Calculations on the vapor-phase elimination of atomic F from OsOF4 to give OsOF3 with r2SCAN-D4//ωB97X-D3(BJ) (remark: not checked against measurements) yield a BDE(0 K) of 3.83 eV.
With PBE0-D3(BJ)//ωB97X-D3(BJ), we obtain for the fragmentation of ZnH into zinc and hydrogen atoms in the vapor phase (remark: not checked against measurements) a BDE(0 K) of 0.91 eV.
With r2SCAN-D4//ωB97X-D3(BJ), we obtain for the gas-phase dissociation SbPhCl2 → SbCl2 + Ph (remark: not checked against measurements) a BDE(0 K) of 2.68 eV.
With r2SCAN-D4//ωB97X-D3(BJ), we obtain for the gas-phase dissociation Mo(CNMe) → Mo + CNMe (CNMe: methyl isocyanide) (remark: not checked against measurements; a ground state's spin is unsure) a BDE(0 K) of 0.89 eV.
With r2SCAN-D4//ωB97X-D3(BJ), we obtain for the gas-phase dissociation InMe(OH) → InMe + OH (remark: not checked against measurements) a BDE(0 K) of 2.59 eV.
With B2GP-PLYP-D3(BJ)//ωB97X-D3(BJ), we obtain for the vapor-phase elimination of atomic I from SnH2I to give SnH2 (remark: not checked against measurements) a BDE(0 K) of 1.75 eV.
With PBE0-D3(BJ)//ωB97X-D3(BJ), we obtain for the loss of PH3 from GeCl2(PH3) to give GeCl2 in the gas phase (remark: not checked against measurements) a BDE(0 K) of 0.48 eV.
Calculations on the loss of CO from CoCl(CO) to give CoCl in the gas phase with CCSD(T)//ωB97X-D3(BJ) (remark: not checked against measurements; spin-contaminated) yield a BDE(0 K) of 2.02 eV.
With ωB97M-V//ωB97X-D3(BJ), we obtain for the vapor-phase elimination of atomic H from SiHF2Br to give SiF2Br (remark: not checked against measurements) a BDE(0 K) of 4.08 eV.
With ωB97M-V//ωB97X-D3(BJ), we obtain for the vapor-phase elimination of atomic I from SiHBrI2 to give SiHBrI (remark: not checked against measurements) a BDE(0 K) of 2.98 eV.
Calculations on the gas-phase dissociation MoMeCl4 → MoMeCl3 + Cl with B2GP-PLYP-D3(BJ)//ωB97X-D3(BJ) (remark: not checked against measurements) yield a BDE(0 K) of 2.24 eV.
Calculations on the gas-phase dissociation EtCOMe → CH3CH2C(O)CH2 + H (parent molecule: 2-butanone) with PBE0-D3(BJ)//ωB97X-D3(BJ) (remark: not checked against measurements) yield a BDE(0 K) of 3.93 eV.
Calculations on the vapor-phase elimination of atomic F from BF(NH2)2 to give B(NH2)2 with PBE0-D3(BJ)//ωB97X-D3(BJ) (remark: not checked against measurements) yield a BDE(0 K) of 7.01 eV.
Calculations on the loss of O2CH from Pt(O2CH)2 to give Pt(O2CH) in the gas phase with ωB97M-V//ωB97X-D3(BJ) (remark: not checked against measurements) yield a BDE(0 K) of 4.64 eV.
With ωB97M-V//ωB97X-D3(BJ), we obtain for the gas-phase dissociation pyridine → C5H4N (SMILES [c]1ccncc1) + H (remark: not checked against measurements) a BDE(0 K) of 4.80 eV.
With r2SCAN-D4//ωB97X-D3(BJ), we obtain for the gas-phase dissociation VCl3(SMe) → VCl3 + SMe (remark: not checked against measurements) a BDE(0 K) of 2.62 eV.
With CCSD(T)//ωB97X-D3(BJ), we obtain for the gas-phase dissociation Ru(NMe2) → Ru + NMe2 (remark: not checked against measurements; an atom's spin-orbit lowering may be too small) a BDE(0 K) of 2.30 eV.
Calculations on the vapor-phase elimination of atomic Cl from HfCl3 to give HfCl2 with ωB97M-V//ωB97X-D3(BJ) (remark: not checked against measurements) yield a BDE(0 K) of 5.04 eV.
Calculations on the gas-phase dissociation NiCp → Ni + Cp with PBE0-D3(BJ)//ωB97X-D3(BJ) (remark: not checked against measurements) yield a BDE(0 K) of 2.69 eV.
With PBE0-D3(BJ)//ωB97X-D3(BJ), we obtain for the loss of NH2 from TiCl(NH2)2 to give TiCl(NH2) in the gas phase (remark: not checked against measurements) a BDE(0 K) of 3.94 eV.
With r2SCAN-D4//ωB97X-D3(BJ), we obtain for the loss of NSi2H6 from SiH3(NSi2H6) to give SiH3 in the gas phase (remark: not checked against measurements) a BDE(0 K) of 4.29 eV.
Calculations on the gas-phase dissociation PhCF3 → C7H5F2 (SMILES F[C](F)c1ccccc1) + F (parent molecule: trifluoromethylbenzene) with r2SCAN-D4//ωB97X-D3(BJ) (remark: not checked against measurements) yield a BDE(0 K) of 4.85 eV.
Calculations on the vapor-phase elimination of atomic I from CCl3I to give CCl3 with ωB97M-V//ωB97X-D3(BJ) (remark: not checked against measurements) yield a BDE(0 K) of 1.56 eV.
With B2GP-PLYP-D3(BJ)//ωB97X-D3(BJ), we obtain for the vapor-phase elimination of atomic Cl from TiCl3(NH3) to give TiCl2(NH3) (remark: not checked against measurements) a BDE(0 K) of 4.50 eV.